DFT results

(101) surface of α-cristobalite SiO2 with 4.9 Q³ silanols/nm², band of the Si-O stretch of O bonded to Hf and Si (mixed with the Hf-O stretch of O bonded to Hf and Si; O-C stretch of CH3 bonded to O; one mode per cell) at the reacting site before the step O-Hf(OMe)3* + H2O → O-Hf(OH)(OMe)2* + MeOH (earlier: Hf(OMe)4 monomer binds at O-H and loses OMe as MeOH), cell area 1.6 nm² by rev-vdW-DF2 (remark: not checked against measurements) → infrared intensity (per cell, field normal to the surface) 390 km/mol